Simulation summary

* trigonal PdIr₂F₉ (palladium iridium fluoride) [P321]: r²SCAN C11 55.7 GPa, C12 8.6 GPa, C13 38.5 GPa, C33 95.1 GPa, C44 46.3 GPa, C14 -22.4 GPa
* La2InAl3 [Fmmm]: r²SCAN C44 53.4 GPa, C55 47.9 GPa, C66 47.9 GPa
* monoclinic Ba₂InSbO [P2₁/m]: r²SCAN+rVV10 C44 31.8 GPa, C55 10.3 GPa, C66 22.6 GPa, C15 3.2 GPa, C25 -1.1 GPa, C35 4.0 GPa
* AgNb(PO4)2 [C2/m]: r²SCAN (remark: elastically unstable) C46 23.6 GPa
* monoclinic Y₃RhSi₃ (yttrium rhodium silicide) [C2/m]: r²SCAN C11 189 GPa, C12 67.3 GPa, C13 43.8 GPa, C22 193 GPa, C23 67.4 GPa, C33 199 GPa
* trigonal CaHfTeO₆ [P3̄1c]: r²SCAN C11 251 GPa, C12 121 GPa, C13 56.4 GPa, C33 106 GPa, C44 45.4 GPa, C15 9.4 GPa
* triclinic Zr₇N₈ (zirconium nitride) [P1̄]: r²SCAN C24 8.1 GPa, C25 13.0 GPa, C26 21.5 GPa, C34 -17.8 GPa, C35 9.3 GPa, C36 -15.1 GPa
* monoclinic C₂₂H₁₇N [C2]: r²SCAN+rVV10 C46 1.9 GPa